With r²SCAN, we obtain for InGa4PSb4 (I-4) a harmonic average of the effective mass of holes over crystal directions of 0.082 m_0.